Within r2SCAN+rVV10, the reaction Si-H* + SiH3(NiPr2) → Si-SiH3* + HNiPr2 (ligand exchange on a hydrogen-ended surface) on H-terminated Si₀.₅Ge₀.₅(100)-(2×1) with one H per dimer atom (1.22 nm² cell) (remark: not checked against measurements; one random arrangement of the alloy; the by-product is still bonded) is found to have a pre-desorption reaction energy, from separated reactants to adsorbed products of -0.03 eV and a desorption energy E_des (gaseous product) of 0.00 eV. the dissociation of adsorbed AlClF₂ into adsorbed AlClF and F on the Al/Ni-terminated NiAl(110) surface was studied in RPBE//rev-vdW-DF2 (remark: this method puts whole depositions too far uphill), where its reaction energy with each species adsorbed separately equals 0.60 eV. the loss of one H atom from adsorbed BH₂N(CH₃)₂ to the Mo(110) surface, leaving BHN(CH₃)₂* and H* was studied in RPBE//rev-vdW-DF2 (remark: not checked against measurements), where its reaction energy with each species adsorbed separately equals -0.06 eV. Within RPBE//rev-vdW-DF2, Ir–hfac bond cleavage on Ir(111) (Ir(hfac)(CO)₂* → Ir(CO)₂* + hfac*) (hfac: hexafluoroacetylacetonate) (remark: this method puts whole depositions too far uphill) is found to have a reaction energy with each species adsorbed separately of -0.08 eV. Within RPBE//rev-vdW-DF2, the reaction Ti(N(CH3)2)2(Cp)* → Ti(N(CH3)2)(Cp)* + N(CH3)2* on Al-terminated γ-TiAl(110) (remark: this method puts whole depositions too far uphill; may include the slab's own magnetism) is found to have a reaction energy with each species adsorbed separately of -0.54 eV. the reaction CH3C(C)CH2* + O* → CH3C(C)CH* + OH* on Ru(0001) was studied in r2SCAN+rVV10//rev-vdW-DF2 (remark: not checked against measurements), where its reaction energy with each species adsorbed separately equals 0.54 eV. Within rev-vdW-DF2//r2SCAN+rVV10, the etch step (*NH)2(*O)SiF + HF(g) → (*NH)2SiF2 + *OH (HF breaking the Si-O back bond) on amorphous Si2N2O with 1.7 NH2, 3.4 OH and 3.4 NH per nm² (at the Si that starts bonded to F at 1.59, O at 1.64, N at 1.69 and N at 1.71 Å, whose 1.64 Å bond breaks, 1.18 nm² cell) (remark: not checked against measurements; its edge-sharing tetrahedra may be unusually reactive; one patch of a glass that a learned potential made; one site of one small amorphous model; the surface is metastable, as it has a lower form) is found to have a ΔE (separated reactants → product) of -0.64 eV. the reaction Hf(NH2)I2* → Hf(NH)I2* + H* on Hf/N-terminated HfN(100) was studied in optB88-vdW//rev-vdW-DF2 (remark: this method puts whole depositions too far uphill; the program warned about an electronic state), where its reaction energy with each species adsorbed separately equals -0.45 eV. The reaction N-[C4H8O]* + Hf(OtBu)4 → N-Hf(OtBu)3* + [C4H8O]OtBu* (Hf(OtBu)4 = tetrakis(tert-butoxo)hafnium) at a full inhibitor layer of butanal (bound by butanal → C4H8O*; 0.9 per nm²) on amorphous Si3N4 with 4.3 NH2 and 4.3 NH per nm² (1.16 nm² cell) was studied in r2SCAN+rVV10 (remark: not checked against measurements; its edge-sharing tetrahedra may be unusually reactive; one patch of a glass that a learned potential made; the slab has a lower form), where its E(adsorbed products) − E(separated reactants) equals 0.08 eV. the loss of one H atom from adsorbed CH₃C(C)CH₂ to the W(110) surface, leaving CH₃C(C)CH* and H* was studied in rev-vdW-DF2 (remark: not checked against measurements), where its reaction energy with each species adsorbed separately equals -0.56 eV. the dissociation of adsorbed CH₃CHCH into adsorbed CH₃CCH and H on the Al/Co-terminated CoAl(110) surface was studied in rev-vdW-DF2 (remark: not checked against measurements), where its reaction energy with each species adsorbed separately equals -0.77 eV. The reaction [C4H9S]* + MoCl5 → Cl* + [C4H9S]MoCl4 at a full inhibitor layer of butanethiol (bound by BuSH → C4H9S* + ½ H2; 5.6 per nm²), less one molecule per cell, on bare TiN(100) slab (1.78 nm² cell) was studied in optB88-vdW//r2SCAN+rVV10 (remark: not checked against measurements; other bonds change too; the reference layer relaxed to a lower form), where its reaction energy from the separated reactants to the separated products equals -0.33 eV. Within optB88-vdW//rev-vdW-DF2, the reaction CH2CHCHC* → CHCHCHC* + H* on Si-terminated C49-TiSi2(021) (axes a < c < b) (remark: not checked against measurements) is found to have a reaction energy with each species adsorbed separately of 0.12 eV. Within rev-vdW-DF2, the reaction CHNH* → CH* + NH* on Mo/N-terminated β-Mo2N(001) (remark: not checked against measurements) is found to have a reaction energy with each species adsorbed separately of -0.86 eV. OSiO_ads → SiO_ads + O_ads on aluminum-terminated Al₃Ta(110) was studied in RPBE//rev-vdW-DF2 (remark: not checked against measurements), where its reaction energy with each species adsorbed separately equals 0.84 eV. Within rev-vdW-DF2, the reaction cyclo[CH(SiH2)CHCHCHCH]* → cyclo[CH(SiH)CHCHCHCH]* + H* on Si-terminated hexagonal MoSi2(10-11) (remark: not checked against measurements) is found to have a reaction energy with each species adsorbed separately of -0.46 eV. the reaction CH3NC* → CH2NC* + H* on Rh(111) was studied in optB88-vdW//rev-vdW-DF2 (remark: not checked against measurements), where its reaction energy with each species adsorbed separately equals 0.24 eV. The reaction N-H* + MoOCl4 → N-MoCl4(OH)* on (3 NH₂ + 1 NH₃) per 4 top Al atoms on AlN(0001) (1.00 nm² cell) was studied in rev-vdW-DF2//r2SCAN+rVV10 (remark: not checked against measurements; other bonds change too; the polar slab has an unscreened field), where its annealed-surface reaction energy, separated reactants to adsorbed products equals -0.54 eV. the reaction CH3CHO* → CH3CO* + H* on Co/Si-terminated CoSi2(110) was studied in r2SCAN+rVV10//rev-vdW-DF2 (remark: not checked against measurements), where its reaction energy with each species adsorbed separately equals 0.27 eV. Within rev-vdW-DF2, Cl loss from SiCl₃OCH(CH₂N(CH₃)₂)(CH₃)* to give SiCl₂OCH(CH₂N(CH₃)₂)(CH₃)* + Cl* on the Ni/Si-terminated (111) facet of NiSi (remark: not checked against measurements) is found to have a reaction energy with each species adsorbed separately of -1.17 eV. the loss of the Cl ligand (Al(acac)Cl* → Al(acac)* + Cl*) over Al/Ir-terminated IrAl(110) (acac: acetylacetonate) was studied in r2SCAN+rVV10//rev-vdW-DF2 (remark: this method puts whole depositions too far uphill), where its reaction energy with each species adsorbed separately equals 0.57 eV. The reaction Cl* + H* → HCl(g) (recombinative desorption) at neighbouring atoms of two dimers in one row (Si-Cl and Si-H) on otherwise clean Si(001)-2×1 with one C atom in the nearest top site of the same kind that isn't bonded to the site (2.36 nm² cell) was studied in r2SCAN+rVV10 (remark: not checked against measurements; a state with two lone dangling bonds may have a lower, spin-polarized form), where its E_rxn to fully separated products equals 2.83 eV. Within rev-vdW-DF2, the reaction CH3N* → CH2N* + H* on Si-terminated tetragonal WSi2(112) (remark: not checked against measurements) is found to have a reaction energy with each species adsorbed separately of 0.06 eV. the surface reaction Al(CH₃)₂Cl(ads) + TiBr₄(ads) → Al(CH₃)₂BrCl(ads) + TiBr₃(ads) on Al-terminated Al₃Ti(110) was studied in RPBE//rev-vdW-DF2 (remark: this method puts whole depositions too far uphill; an adsorbate has partly split; the program warned about an electronic state), where its reaction energy with each species adsorbed separately equals -0.25 eV. Within optB88-vdW//rev-vdW-DF2, the reaction SiFN(CH3)2* → SiN(CH3)2* + F* on Si-terminated TaSi2(10-12) (remark: not checked against measurements) is found to have a reaction energy with each species adsorbed separately of 0.22 eV. The etch step (*Si)SiF3 + F2(g) → *SiF + SiF4(g) (F2 breaking the last Si-Si back bond) on Si(111), with one H on each top Si atom (1.15 nm² cell) was studied in HSE06-D3(BJ)//r2SCAN+rVV10 (remark: not checked against measurements), where its reaction energy from the separated reactants to the separated products equals -7.64 eV. Within r2SCAN+rVV10, the reaction N (adatom) + Si (top layer) → N (top layer) + Si (adatom) (an adatom's exchange into the top layer) on clean Si(001)-2×1, strained by +3.0% in its plane (2.51 nm² cell) (remark: not checked against measurements; a bare dimer is flat rather than buckled in some state; on this stretched face a flat dimer may be lower) is found to have a reaction energy of 0.73 eV. the reaction Ir(Me-amd)(CO)2* → Ir(Me-amd)(CO)* + CO* on Si-terminated IrSi(011) (axes b < a < c) (Me-amd: N,N'-dimethylacetamidinate) was studied in r2SCAN+rVV10//rev-vdW-DF2 (remark: this method puts whole depositions too far uphill), where its reaction energy with each species adsorbed separately equals -0.26 eV. the dissociation of adsorbed CH₃CH₂CH₂CH into adsorbed CH₃CH₂CH₂C and H on the Al/Sc-terminated Al₃Sc(111) surface was studied in optB88-vdW//rev-vdW-DF2 (remark: not checked against measurements), where its reaction energy with each species adsorbed separately equals 0.44 eV. Within optB88-vdW//rev-vdW-DF2, Si₃H₈* → SiH₃SiHSiH₃* + H* on Ru/Si-terminated RuSi(110) with the CsCl structure (remark: not checked against measurements; an adsorbate has partly split; a bond is so stretched that an adsorbate may be little more than its pieces) is found to have a reaction energy with each species adsorbed separately of 0.49 eV. Within r2SCAN+rVV10, the reaction aniline → C6H6N* + H* (by C-H scission) on bare Ta(110) slab (1.23 nm² cell) (remark: not checked against measurements) is found to have an annealed-surface reaction energy, separated reactants to adsorbed products of -4.60 eV. Within optB88-vdW//rev-vdW-DF2, the reaction SiHN(C(CH3)(NCH3))(CH3)* → Me-amd* + SiH* on Sc/Si-terminated ScSi(010) (axes c < a < b) (Me-amd: N,N'-dimethylacetamidinate) (remark: not checked against measurements; the program warned about an electronic state) is found to have a reaction energy with each species adsorbed separately of -1.13 eV.